Simulation summary

Calculations on simple cubic elemental tin with DFT (PBEsol) (remark: doubtful) yield a density of states within about 0.2 eV of the Fermi level of 0.568 states/eV per atom and a mean Fermi velocity of 13.34 10⁵ m/s.

With DFT (PBE), we obtain for trigonal RuCo2 (P-3m1) (cell parameters taken from FeCo2) a density of states within about 0.2 eV of the Fermi level of 1.321 states/eV per atom, a mean Fermi velocity of 3.526 10⁵ m/s, a spin polarisation near the Fermi level of -14.90 % and a largest spin moment on one atom of 1.208 μB.

Calculations on orthorhombic TaW (Cmmm) with r2SCAN meta-GGA yield a density of states within about 0.2 eV of the Fermi level of 0.751 states/eV per atom and a mean Fermi velocity of 6.355 10⁵ m/s.

Calculations on HfAgTeSe (R3m) (at 8 GPa) with PW91 yield a density of states within about 0.2 eV of the Fermi level of 0.519 states/eV per atom and a mean Fermi velocity of 4.870 10⁵ m/s.